{"formula": "triclinic W2Mo13", "sg": "P-1, triclinic", "xc": "r2SCAN meta-GGA", "states at Fermi level with spin-orbit coupling [per eV per atom]": 0.52}